Rh2CuGe (Fm-3m), neutral N interstitial, 32-atom cell; TPSS; electronic DOS in a window of about ±0.4 eV centered on the Fermi energy 0.410 states/eV per atom
GaNiYb (Pnma); DFT-r2SCAN (remark: doubtful); electronic DOS in a window of about ±0.4 eV centered on the Fermi energy 3.461 states/eV per atom
Al4Cu3Co (P4/mmm); DFT-r2SCAN; electronic DOS in a window of about ±0.4 eV centered on the Fermi energy 0.207 states/eV per atom; DOS spin polarization near E_F -1.82 %; maximum site-projected spin moment 0.840 Bohr magnetons
InGa3NAs3 (Pm); HSEsol; electronic DOS in a window of about ±0.4 eV centered on the Fermi energy 0.025 states/eV per atom
ZrSi2 (C2/c), substitutional Ni on the Si site (next to 2 Si and 6 Zr), 1 in 20; DFT-r2SCAN; electronic DOS in a window of about ±0.4 eV centered on the Fermi energy 0.269 states/eV per atom
ZnRh3Ca2 (R-3m), neutral Zn vacancy defect, 24-atom cell; DFT-HSE06; electronic DOS in a window of about ±0.4 eV centered on the Fermi energy 0.536 states/eV per atom
NbHf2VC4 (P-1); MGGAC; electronic DOS in a window of about ±0.4 eV centered on the Fermi energy 0.367 states/eV per atom
Y3PdAuAgIn3 (P3); DFT-r2SCAN; electronic DOS in a window of about ±0.4 eV centered on the Fermi energy 0.424 states/eV per atom
SnCo4Sb12 (Im-3); r²SCAN+rVV10; electronic DOS in a window of about ±0.4 eV centered on the Fermi energy 0.314 states/eV per atom
Al3Zn2AuY3 (P-62m); DFT (LDA); electronic DOS in a window of about ±0.4 eV centered on the Fermi energy 0.516 states/eV per atom
Ni2PdWGe2 (P4mm), neutral Ge-on-Pd antisite, 24-atom cell; DFT-HSE06; electronic DOS in a window of about ±0.4 eV centered on the Fermi energy 0.362 states/eV per atom
Ti4NbN4 (I4/m), neutral Ti-on-Nb antisite, 36-atom cell; DFT-PBEsol; electronic DOS in a window of about ±0.4 eV centered on the Fermi energy 0.458 states/eV per atom
Ni4AgAl5 (P4/mmm), neutral Ag vacancy, 40-atom cell; MS0; electronic DOS in a window of about ±0.4 eV centered on the Fermi energy 0.363 states/eV per atom
AgCa2TeO6 (P1); DFT-r2SCAN; electronic DOS in a window of about ±0.4 eV centered on the Fermi energy 0.258 states/eV per atom
ZrHfSeTe3 (Cm), substitutional As on the Te site (site 2 of 3), 1 in 18; HSE06+D3(BJ); electronic DOS in a window of about ±0.4 eV centered on the Fermi energy 0.134 states/eV per atom
Ti8C4O3 (C2/m); N12; electronic DOS in a window of about ±0.4 eV centered on the Fermi energy 0.442 states/eV per atom
CaMgNi2In4 (Amm2), Ba substituting for Ca, 1 in 4; DFT-PBEsol; electronic DOS in a window of about ±0.4 eV centered on the Fermi energy 0.423 states/eV per atom
La2Ni3Ga2 (P21/m), neutral Ni vacancy (6-fold site), 28-atom cell; r²SCAN+rVV10; electronic DOS in a window of about ±0.4 eV centered on the Fermi energy 0.621 states/eV per atom
Pt4ScCa2Si3 (C222), neutral O interstitial, 30-atom cell; MS0 (remark: doubtful: the average over energy may be far from the value at the Fermi level itself, and can even change the other way); electronic DOS in a window of about ±0.4 eV centered on the Fermi energy 0.479 states/eV per atom
ZnPdRhMg (F-43m), substitutional Cd on the Mg site, 1 in 8; DFT-HSE06; electronic DOS in a window of about ±0.4 eV centered on the Fermi energy 0.206 states/eV per atom
HfB12 (Fm-3m), Ga substituting for B, 8.33% Ga; WC; electronic DOS in a window of about ±0.4 eV centered on the Fermi energy 0.124 states/eV per atom
ZnCoY2 (Fm-3m), substitutional Ni on the Co site, 1 in 8; DFT-HSE06; electronic DOS in a window of about ±0.4 eV centered on the Fermi energy 0.537 states/eV per atom
Pd2Sr3As3 (Cmcm); DFT-HSE06; electronic DOS in a window of about ±0.4 eV centered on the Fermi energy 0.281 states/eV per atom
Sc5Ge2Te2 (Cmce), substitutional As on the Ge site, 1 in 8; DFT-PBEsol; electronic DOS in a window of about ±0.4 eV centered on the Fermi energy 0.801 states/eV per atom